DFT results

| Compound | Symmetry | System | Functional | Remark | Result | measured |
|---|---|---|---|---|---|---|
| ScAlO3 | Pna21 | - | r2SCAN | - | formation energy from the elements -3.54 eV/atom | - |
| Al2DyC2 | #164 | - | r2SCAN | 4f levels left out | calculated E_gap 0.00 eV | - |
| TaNb2TeIBr3Cl3 | Cm | - | r²SCAN+rVV10 | - | elastic shear modulus 15 GPa; Young's modulus of elasticity 38 GPa | - |
| NF3 (nitrogen(III) fluoride) | #147 | (10-12) surface plane | r²SCAN+rVV10 | - | surface energy per unit area 0.06 J m-2 | - |
| Cd2Ni | #63 | - | r2SCAN | - | magnetic moment per atom 0.00 μB/atom | - |
| PdHgCs2F6 | #225 | - | r2SCAN | - | maximum magnetic moment on an individual atom 1.34 μB; saturation magnetization 0.00 T; magnetic energy difference ΔE = E_other − EFM (lowest-energy other order) -56 meV per magnetic atom | - |
| C40 TiSi2 | P6222 | - | r²SCAN, quasi-harmonic to first order | - | αV/3 at 300 K (r2SCAN) 9.5 ppm/K; mean αL (r²SCAN, 300–1000 K) 10.7 ppm/K; average Grüneisen parameter at 300 K (r2SCAN) 1.63; thermal pressure coefficient αK_T at 300 K calculated with r²SCAN 4.19 MPa/K | TiSi2 (Fddd): linear thermal expansion coefficient 10.5 10⁻⁶/K (293 to 1343 K) |
| A15 AuNb3 | - | - | r2SCAN | - | calculated E_gap 0.00 eV | band gap 0 eV (A15, a metal, no gap) |